First-principles data

r²SCAN predicts that HfZr₂C₃ (P3m1) (+0.8% isotropic strain within the (0001) plane) has a calculated band gap of 0.65 eV.

r²SCAN gives SnAuAgIn (I4̄m2) a calculated band gap of 0.00 eV.

r2SCANh predicts that TlCdRhBr6 (P312) (on the lattice of TlCdRhCl6) has a calculated band gap of 2.24 eV.

HSE predicts that ScTaP₂ (R3̄m) has a calculated band gap of 0.00 eV.